Calculated properties

MS2 run on tetragonal Ge2Si in #141, biaxial ε∥ = -1%, (110) plane finished: theoretical smallest direct gap = 0.762 eV
HSE06 run on orthorhombic Nb3Ru6Mn2Fe in #71 finished: formation energy = -0.42 eV per atom